Simulation summary

| Crystal | Symmetry | Case | Method | Result |
|---|---|---|---|---|
| tetragonal CuSnAs2 (copper tin arsenide) | I-42d, tetragonal | - | HSE06 | theoretical bandgap energy 0.00 eV |
| ZrTiTa2Mo6 | Amm2 | -1.5% biaxial strain in the (001) plane | PET-OMat-S (machine-learned potential) | strain energy Es 5.534 meV atom⁻¹; half-trace of the in-plane stress tensor (compression negative) -3.582 GPa |